## trigonal BGaAlP₃ (space group P3m1)
PBEsol results
V/N: 17.3 Å3/atom

## Ta2NbIn (space group P4/mmm)
MACE-MPA-0 (machine-learned potential) results
arithmetic mean of the Voigt and Reuss shear moduli: 58.57 GPa
Hill-averaged Young's modulus: 156.8 GPa
elastic stiffness coefficient c11: 207.6 GPa
elastic stiffness coefficient c12: 133.6 GPa
elastic stiffness coefficient c13: 134.9 GPa
elastic stiffness coefficient c33: 239.4 GPa